DFT results

At the PBEsol level, Si: silicon with 3 B and 1 Ga added, and 3 Si removed, structure 5e6140 shows an energy from the start of 0.14 eV.
Experiment gives CsLaSiS4 (orthorhombic) a density of 3.659 g/cm³ (single crystal, calculated from X-ray cell). At the r2SCAN+rVV10 level, CsLaSiS4 (Pnma, #62) shows a density of 3.67 g/cm³, an energy above competing phases of -56 meV/atom and a cohesive energy of 4.91 eV/atom.
At the r2SCAN+rVV10 level, the (01-12) surface of Na3TaBr2F6 (P-3) shows a surface energy of 0.16 J/m².
At the r2SCAN level, BaSc2Ti3Ru4 (P4/nmm, #129) shows a volume of 21.9 Å³ per atom.